Calculated properties

HSE06 run on CoPt4Ni (P4/mmm), +0.75% uniaxial deformation along [100] finished: magnetization M = 0.7 μB per atom
r²SCAN run on Ti5Pd3 (P4/mmm) finished: formation energy from the elements = -0.5 eV/atom
PBEsol run on NaICl2 (P6_3/mmc) (remark: without LO-TO splitting) finished: highest Γ-point phonon frequency = 291 1/cm
PBEsol run on SnSe3 (P4/mmm) (remark: doubtful) finished: density of states within about 0.2 eV of the Fermi energy = 0.527 states/eV per atom, average v_F = 9.229 10⁵ m/s
SG4 run on Cu2HgTe2 (Pmmn) finished: formation energy from the elements = 0.0 eV/atom
WC run on LaHfN2 (R-3m) finished: density of states within about 0.2 eV of the Fermi energy = 0.278 states/eV per atom, average v_F = 6.904 10⁵ m/s
WC run on Ni2B (I4/mcm), under biaxial strain of +2% in the (001) plane, other dimensions fixed finished: density of states within about 0.2 eV of the Fermi energy = 0.661 states/eV per atom
r²SCAN run on Al7P3As3Sb (R3m) finished: calculated VBM–CBM gap = 0.5 eV